According to r2SCAN+rVV10, a polar tetragonal (P4mm) PbTiO3(001) slab between the (001) faces of two short-circuited silver electrodes (17 cation planes thick, ending in PbO, fcc Ag strained to fit the film, abrupt single-domain model, at the interface that the polarization points away from) (remark: not checked against measurements; the electrode is strained by up to 5.0%) has an areal density of O(film)–Ag(electrode) contacts of 6.6 per nm², a smallest interatomic separation between film-side O and electrode-side Ag of 2.19 Å, an average length of interfacial contacts between O atoms of the film and Ag atoms of the electrode of 2.19 Å, an areal density of Pb(film)–Ag(electrode) contacts of 6.6 per nm², a smallest interatomic separation between film-side Pb and electrode-side Ag of 2.87 Å and an average length of interfacial contacts between Pb atoms of the film and Ag atoms of the electrode of 2.87 Å.

According to HSE06 on r2SCAN geometries, a Zn atom (with a share of the trapped electrons; neighbours O at 2.01, 2.02 and 2.11 Å; nearest metal Zn at 2.54 Å; 2.5 Å from the defect) at an O vacancy holding one H (charge -1; as H on metal; the missing O was bonded to 1 In and 3 Zn; nearest metals Zn at 1.8 Å, Zn at 2.2 Å, In at 2.3 Å, Zn at 2.5 Å and Zn at 3.1 Å) in amorphous In-Zn oxide (In:Zn = 1:5) (remark: such values missed their lab check; a learned potential made the glass; it may ionize in a larger cell; metals trap two of the electrons, and in HSE06 such forms are almost never as stable as charge +1) has a C_Q (e²qQ/h) of ⁶⁷Zn of 15.3 MHz and an EFG asymmetry parameter η of 0.65.